## Al2CuAg3, thin (110)-oriented layer, about 9 Å thick (on the ordered crystal's own axes), with Ir for the outermost Ag
GGA-PBEsol results
remark: doubtful
near-Fermi-level density of states (DOS, window half-width ≈ 0.2 eV): 0.507 states/eV per atom